solid Ni(C12H28NP2SeTe)2 (C12H28NP2SeTe has SMILES CC(C)P(=[Se])(N=P([Te-])(C(C)C)C(C)C)C(C)C) (molecular crystal, SG P-1, 1 f.u./primitive cell) was studied in rev-vdW-DF2 (remark: this method missed its lab check on differences between like compounds; melting and decomposition are ignored; this method overstates metal-organics' vapor pressures, on average over tenfold; a very soft mode may overstate the entropy and pressure; this functional's sublimation energies depend on the pseudopotentials), where its log₁₀[p_vap(300 °C)/Pa] equals 0.2 and its log₁₀[p_vap(350 °C)/Pa] equals 1.8.
solid Dy(thd)3(bipy) (P-1 molecular crystal with 2 formula units in the primitive unit cell) was studied in PBE0-D4//rev-vdW-DF2 (remark: the same calculation in rev-vdW-DF2 missed its lab check on differences between like compounds; melting and decomposition are ignored; this method overstates metal-organics' vapor pressures, on average over tenfold), where its log₁₀[p_vap(25 °C)/Pa] equals -6.9, its log₁₀[p_vap(175 °C)/Pa] equals 3.1, its log₁₀[p_vap(225 °C)/Pa] equals 5.0, its log₁₀[p_vap(275 °C)/Pa] equals 6.6 and its T_sub at a vapor pressure of 1 Torr equals 428 K.
solid-phase Yb2(C5H5)4(NH2)2 (molecular crystal, space group I222) was studied in PBE0-D4//rev-vdW-DF2 (remark: the same calculation in rev-vdW-DF2 missed its lab check on differences between like compounds; melting and decomposition are ignored; this method overstates metal-organics' vapor pressures, on average over tenfold), where its log₁₀[p_vap(25 °C)/Pa] equals -6.1, its log₁₀[p_vap(200 °C)/Pa] equals 2.2, its log₁₀[p_vap(250 °C)/Pa] equals 3.5, its log₁₀[p_vap(300 °C)/Pa] equals 4.6 and its T_sub at a vapor pressure of 1 Torr equals 472 K.
Within rev-vdW-DF2, solid Fe(C5Me5)(C4H4N) (C4H4N has SMILES c1cc[n-]c1) (molecular crystal, space group P21/c, 4 formula units per primitive cell, an ordered model of a disordered crystal) (remark: this method missed its lab check on differences between like compounds; melting and decomposition are ignored; this method overstates metal-organics' vapor pressures, on average over tenfold; this functional's sublimation energies depend on the pseudopotentials) is found to have a log₁₀[p_vap(25 °C)/Pa] of -0.8, a log₁₀[p_vap(50 °C)/Pa] of 0.5, a log₁₀[p_vap(100 °C)/Pa] of 2.6, a log₁₀[p_vap(150 °C)/Pa] of 4.1 and a T_sub at a vapor pressure of 1 Torr of 361 K.
solid Cr(C4H6)(CO)4 (C4H6 has SMILES C=CC=C) (molecular crystal, space group P-1, 2 formula units per primitive cell) was studied in PBE0-D4//rev-vdW-DF2 (remark: the same calculation in rev-vdW-DF2 missed its lab check on differences between like compounds; melting and decomposition are ignored; this method overstates metal-organics' vapor pressures, on average over tenfold), where its log₁₀[p_vap(-25 °C)/Pa] equals -0.2, its log₁₀[p_vap(25 °C)/Pa] equals 2.4, its log₁₀[p_vap(75 °C)/Pa] equals 4.3 and its T_sub at a vapor pressure of 1 Torr equals 291 K.
solid Mg(C5Me5)(C2H12B2N)(thf) (C2H12B2N has SMILES [BH3-][N+]([BH3-])(C)C) (P21/c molecular crystal with 4 formula units in the primitive unit cell) was studied in rev-vdW-DF2 (remark: this method missed its lab check on differences between like compounds; melting and decomposition are ignored; this method overstates metal-organics' vapor pressures, on average over tenfold; this functional's sublimation energies depend on the pseudopotentials), where its log₁₀[p_vap(25 °C)/Pa] equals -5.3, its log₁₀[p_vap(125 °C)/Pa] equals 0.5, its log₁₀[p_vap(175 °C)/Pa] equals 2.4, its log₁₀[p_vap(225 °C)/Pa] equals 3.9 and its T_sub at a vapor pressure of 1 Torr equals 440 K.
solid Ti(C9H27Si4)(NMe2)3 (C9H27Si4 has SMILES C[Si](C)(C)[Si-]([Si](C)(C)C)[Si](C)(C)C) (molecular crystal, space group R3c, Z = 2 in the primitive cell, hypothetical structure based on the Hf analogue) was studied in r2SCAN-D4//rev-vdW-DF2 (remark: the same calculation in rev-vdW-DF2 missed its lab check on differences between like compounds; melting and decomposition are ignored; this method overstates metal-organics' vapor pressures, on average over tenfold), where its log₁₀[p_vap(25 °C)/Pa] equals -3.1, its log₁₀[p_vap(150 °C)/Pa] equals 2.9, its log₁₀[p_vap(200 °C)/Pa] equals 4.4, its log₁₀[p_vap(250 °C)/Pa] equals 5.6 and its T_sub at a vapor pressure of 1 Torr equals 401 K.
solid Fe(C8H14NO)2 (C8H14NO has SMILES CC([O-])=CC(C)=NC(C)C) (molecular crystal, space group Iba2, 4 formula units per primitive cell) was studied in r2SCAN-D4//rev-vdW-DF2 (remark: the same calculation in rev-vdW-DF2 missed its lab check on differences between like compounds; melting and decomposition are ignored; this method overstates metal-organics' vapor pressures, on average over tenfold), where its log₁₀[p_vap(25 °C)/Pa] equals -3.7, its log₁₀[p_vap(125 °C)/Pa] equals 1.8, its log₁₀[p_vap(175 °C)/Pa] equals 3.6, its log₁₀[p_vap(225 °C)/Pa] equals 5.0 and its T_sub at a vapor pressure of 1 Torr equals 407 K.
Within PBE0-D4//rev-vdW-DF2, solid Os(C5Me5)H5 (molecular crystal, P21212, Z = 4 (primitive cell)) (remark: the same calculation in rev-vdW-DF2 missed its lab check on differences between like compounds; melting and decomposition are ignored; this method overstates metal-organics' vapor pressures, on average over tenfold; a very soft mode may overstate the entropy and pressure) is found to have a log₁₀[p_vap(25 °C)/Pa] of 1.0, a log₁₀[p_vap(50 °C)/Pa] of 2.1, a log₁₀[p_vap(100 °C)/Pa] of 3.8, a log₁₀[p_vap(150 °C)/Pa] of 5.1 and a T_sub at a vapor pressure of 1 Torr of 324 K.
Within r2SCAN+rVV10//rev-vdW-DF2, solid Fe(C10H14O2)(CO)3 (C10H14O2 has SMILES CC(=O)OC1=CC(C)(C)CC=C1) (P-1 molecular crystal with 2 formula units in the primitive unit cell) (remark: the same calculation in rev-vdW-DF2 missed its lab check on differences between like compounds; melting and decomposition are ignored) is found to have a log₁₀[p_vap(25 °C)/Pa] of -2.3, a log₁₀[p_vap(75 °C)/Pa] of 0.4, a log₁₀[p_vap(125 °C)/Pa] of 2.5 and a T_sub at a vapor pressure of 1 Torr of 388 K.
solid Au(C9H18N2)(hmds) (C9H18N2 has SMILES CC(C)N1[C-]=[N+](C(C)C)CC1) (C2/c molecular crystal with 2 formula units in the primitive unit cell) was studied in r2SCAN+rVV10//rev-vdW-DF2 (remark: the same calculation in rev-vdW-DF2 missed its lab check on differences between like compounds; melting and decomposition are ignored), where its log₁₀[p_vap(25 °C)/Pa] equals -6.5, its log₁₀[p_vap(125 °C)/Pa] equals 0.0, its log₁₀[p_vap(175 °C)/Pa] equals 2.1, its log₁₀[p_vap(225 °C)/Pa] equals 3.8 and its T_sub at a vapor pressure of 1 Torr equals 450 K.
Within r2SCAN+rVV10//rev-vdW-DF2, solid Fe(C11H11ClSi) (C11H11ClSi has SMILES C[Si](Cl)(c1ccc[cH-]1)c1ccc[cH-]1) (molecular crystal, monoclinic Cc, primitive cell with 2 formula units) (remark: the same calculation in rev-vdW-DF2 missed its lab check on differences between like compounds; melting and decomposition are ignored) is found to have a log₁₀[p_vap(25 °C)/Pa] of -1.8, a log₁₀[p_vap(50 °C)/Pa] of -0.5, a log₁₀[p_vap(100 °C)/Pa] of 1.6, a log₁₀[p_vap(150 °C)/Pa] of 3.1 and a T_sub at a vapor pressure of 1 Torr of 390 K.